Simulation summary

Q: What does transition-state theory on optB88-vdW//r²SCAN+rVV10 give for (tert-butylimido)tris(dimethylamido)tantalum adsorbed on a full inhibitor layer of butanethiol (bound by BuSH → C4H9S* + ½ H2; 6.1 per nm²) on W (110), bare (10 Pa gas pressure, 1.48 nm² cell) (remark: not checked against measurements; with estimated vibrations)?
A: The log10 θ_eq of the intact molecule at 250 °C, neglecting reactions is -9.1.

Task: estimate the transition-state theory on r²SCAN+rVV10 result for H2O adsorbed on a full inhibitor layer of butyl(dimethylamino)dimethylsilane (bound by SiMe2(nBu)(NMe2) + H* → SiC6H15* + C2H7N; 2.5 per nm²) on OH-terminated amorphous HfO₂ (6.7 OH nm⁻²) (10 Pa gas pressure, 1.19 nm² cell) (remark: this method missed its lab check on layers' densities and losses; one patch of a glass that a learned potential made).
Answer: log10 θ_eq of the intact molecule at 250 °C, neglecting reactions -2.3

Q: What does transition-state theory on rev-vdW-DF2//r²SCAN+rVV10 give for H2 adsorbed on TiN(111), with a full layer of O in the places of the next N, and H on one O in three, carrying the product of O-H* + Ru(dmbd)(CO)3 → O-Ru(CO)3(dmbd·H)* (10 Pa gas pressure, 0.93 nm² cell) (remark: not checked against measurements; includes a rearrangement of the surface)?
A: The log10 θ_eq of the intact molecule at 250 °C, neglecting reactions is -9.1.

Q: What does transition-state theory on r²SCAN+rVV10 give for MoO2Cl2 adsorbed on a full inhibitor layer of octylphosphonic acid (bound by OctPO3H2 + OH* → PC8H18O3* + H2O; 4.1 per nm²) on OH-terminated amorphous SiO₂ (4.1 OH nm⁻²) (10 Pa gas pressure, 1.45 nm² cell) (remark: not checked against measurements; one patch of a glass that a learned potential made; the slab has a lower form; with estimated vibrations)?
A: The log10 θ_eq of the intact molecule at 400 °C, neglecting reactions is -9.4.